r²SCAN ΔSCF predicts that a Zn atom (neighbours O at 1.91, 1.97, 1.97 and 2.01 Å; nearest metal In at 3.01 Å) in amorphous In-Zn oxide (In:Zn = 5:1) (defect-free, quenched sample 5) (remark: not checked against measurements; a learned potential made the glass) has a Zn 2p XPS binding energy shift vs. the mean over Zn atoms in the defect-free film of -0.15 eV.